formula  functional  bulk modulus [GPa]
kesterite-type ZnCu2SiS4  r2SCAN meta-GGA  87